Computed values

Task: estimate the r2SCAN+D3(BJ) result for Zr4O4TeS3 (I4mm) (remark: doubtful: the cell and its end members may not have kept one structure).
Answer: energy of mixing from ZrOTe and ZrOS in the P4/nmm structure 70.88 meV/atom

Q: What does HSE06+D3 give for O2STeZr2 (Imma) (remark: doubtful: the cell and its end members may not have kept one structure)?
A: The energy of mixing from ZrOTe and ZrOS in the P4/nmm structure is 48.80 meV/atom.